crystal & space group & theory & remark & result & experiment \\
\hline
CsLiO & Cmce & r²SCAN+rVV10 & - & net magnetic moment 0.0 μB per atom & - \\
Cs₂HgI₄ & P2₁/m & HSE06 with spin-orbit coupling & - & calculated band gap 2.6 eV & - \\
Ca₃SnF₄ & P4/mmm & r²SCAN+rVV10, from the optical spectrum & - & plasma energy of the free electrons 4.05 eV & - \\
CrB-type ScSi & - & r²SCAN+rVV10 & - & width of the hyperbolic range of photon energy 0.41 eV; chroma C* 4; lightness L* 71; redness a* 0.00; yellowness b* -4; least plasma energy over polarisations 2.38 eV & - \\
SrAu2Si2 & P4/nmm & PBEsol with the coupling to phonons & - & Sommerfeld coefficient γ 6.45 mJ/(mol K²) & - \\
TbSiBO₅ & P3₁ & r2SCAN meta-GGA & - & static dielectric constant 11 & - \\
LiSbTe₂ & R3̄m & r²SCAN, of the electrons alone, at long wavelengths & - & birefringence 1.028; refractive index 4.150 & - \\
GeO₂ & I4₁/amd & r2SCAN meta-GGA & - & calculated band gap 3.3 eV & GeO2 (rutile, P42/mnm): band gap = 4.68 eV \\
CaSc₂O₄ & Pnma & r2SCAN meta-GGA & - & electronic permittivity 4.22; lowest optical vibration at Γ 106 cm⁻¹; highest vibration at Γ, with the longitudinal shift 716 cm⁻¹; mean frequency of the polar vibrations 235 cm⁻¹ & - \\
LiTcRu₂Rh₂ & P6̄m2 & r2SCAN meta-GGA & - & density 10.40 g/cm³; cohesive energy 5.27 eV/atom; states at Fermi level 0.90 per eV per atom & - \\
Mg₃NiPt₂Sn₃ & P3m1 & r²SCAN, for the best-conducting or the mean polarisation & above a zero of ε1 at 2.91 eV that is too damped to count & energy of the lowest plasmon for the best-conducting or the mean polarisation 14.91 eV & - \\
Nb₄CoZn & P4/mcc & DFT (PBEsol) & - & density 8.69 g/cm³; states at Fermi level 0.96 per eV per atom & - \\